PET-OMat-S (machine-learned potential) predicts that a neutral Pd vacancy in CaPd2Sn (Pmmn) (32-atom cell, from the pure elements) has an E_f of 0.99 eV.